r²SCAN predicts that a Si atom occupying an O lattice site (Si_O) in cubic barium zirconate in Pm-3m (8.33% Si) has an average bond length at the dopant site (2 nearest neighbors) of 2.628 angstrom and a relative change in mean atomic volume of 11.00 %.
HSE gives O1 Zr2 in P-31m a DOS near E_F (about ±0.4 eV) of 0.294 states/eV per atom.